YAl2N3 (#36)
functional: r²SCAN
average Bader volume of Y: 13.7 Å^3
average Bader volume of Al: 3.8 Å^3
average Bader volume of N: 17.7 Å^3

YMoN3 (#15)
functional: r²SCAN
elastic tensor component C46: 7.1 GPa

AlNb(PO4)2(SO4) (#9)
functional: r²SCAN
electron effective mass: 4.00 mₑ

NP-LaPtSn
functional: r²SCAN
occupation n_5s per Sn atom: 1.4
normalized first moment of the occupied Sn 5s projected density of states about EF: -7.59 eV
occupation n_5p per Sn atom: 2.8
normalized first moment of the occupied Sn 5p projected density of states about EF: -2.64 eV

C14H14N4O2 (P-1)
functional: r²SCAN+rVV10
hull distance: 200 meV atom⁻¹
crystal binding energy relative to isolated atoms: 5.01 eV per atom
ρ: 1.49 g cm⁻³

Ca2Ag3RuO6 (#12)
functional: r²SCAN
hole effective mass along b: 3.2 mₑ
hole effective mass at 8° from the a* axis: 3.2 mₑ
effective mass of holes at 8° to the c-axis: 5.4 mₑ

YCu2As2 (P-3m1)
functional: r²SCAN
remark: metallic, and in good metals electrons carry most of the heat
K/G: 3.61
longitudinal wave velocity: 4.49 km s⁻¹
speed of sound (transverse waves): 2.02 km s⁻¹
average speed of sound: 2.28 km s⁻¹
T_Debye: 256 K
minimal lattice thermal conductivity (k_min): 0.68 W/(m·K)

Na2NpGeTe4 (#10)
functional: r²SCAN+rVV10
magnetic moment per atom: 0.0 μB/atom

Co5NiPt4 (#47)
functional: r²SCAN
occupation n_3d per Co atom: 7.6
normalized first moment of the occupied Co 3d projected density of states about EF: -2.74 eV
occupation n_3d per Ni atom: 8.8
normalized first moment of the occupied Ni 3d projected density of states about EF: -2.24 eV
occupation n_5d per Pt atom: 9.0
normalized first moment of the occupied Pt 5d projected density of states about EF: -3.86 eV

Ca2SiO4 (#15)
functional: r²SCAN
ΔE(VB1–VB2): 0.00 eV

K2PbCoO4 (#82)
functional: r²SCAN+U
hull distance: 56 meV atom⁻¹
ρ: 5.01 g cm⁻³
spin-orbit-corrected formation energy per atom: -1.360 eV per atom

Ba5RhAu (#15)
functional: r²SCAN
⟨q_Bader⟩(Ba): 0.73 e
⟨q_Bader⟩(Rh): -1.94 e
⟨q_Bader⟩(Au): -1.71 e